Calculated properties

Au4Si in P4/nmm by r²SCAN => density of states within about 0.2 eV of the Fermi level 0.335 states/eV per atom
PdPtSi2 in Pmc2_1 by PBEsol => density of states within about 0.2 eV of the Fermi level 0.241 states/eV per atom, shear modulus (Hill average) 73.94 GPa, Young's modulus (Hill average) 195.4 GPa, Poisson's ratio (Hill average) 0.322, longitudinal speed of sound in a polycrystal 5.279 km/s, transverse speed of sound in a polycrystal 2.707 km/s